O'3-NaNiO<sub>2</sub>, temperature: 300, grain: 20 by r2SCAN+U (remark: without scattering by spins) => phonon thermal conductivity κ<sub>ph</sub> in the direction where it is highest, from the Boltzmann equation with r2SCAN+U at 300 K 29.63 W/m-K, average lattice thermal conductivity of the isotopically pure crystal at 300 K (BTE, r2SCAN+U) 17.32 W/m-K, r2SCAN+U phonon thermal conductivity in the a direction at 300 K from Boltzmann transport theory 13.10 W/m-K, b-axis lattice thermal conductivity κ<sub>l</sub> at T = 300 K from Boltzmann transport theory at the r²SCAN+U level 29.63 W/m-K, κ<sub>L</sub> along c at 300 K (r2SCAN+U, phonon BTE) 8.58 W/m-K
Y4MgCu (F-43m), (110) surface by r2SCAN => work function φ 3.3 eV
BeCd<sub>3</sub>O<sub>4</sub> (No. 121) by r2SCAN => maximum directional lattice thermal conductivity at 300 K from the Boltzmann transport equation with r2SCAN 7.08 W/m-K, increase in κ<sub>L</sub> from natural abundance to isotopically pure at 300 K in r2SCAN 1.7 %
SbSc<sub>4</sub>Te<sub>3</sub> (No. 194) by vdW-DF3-opt2 => volume 25 Å^3/atom
BaO<sub>12</sub>S<sub>4</sub>Sc<sub>2</sub> (No. 2) by r2SCANh => ΔE<sub>f</sub> -2.3 eV atom⁻¹
chalcopyrite GaLiTe<sub>2</sub> by r2SCAN with the gap of HSE06, with independent particles => imaginary refractive index k of the film at 365 nm 1.00, 365 nm refractive index (RI) of the film 3.41
GeSbTe (C2/m), start: HSE06 by G0W0@HSE06 with spin-orbit coupling => classification margin from one-shot GW 0.08 eV, E<sub>inv</sub> (G0W0, negative for inverted bands) 0.08 eV
PdS<sub>2</sub> (10-1) (No. 15) by r2SCAN => surface formation energy 0.6 J/m^2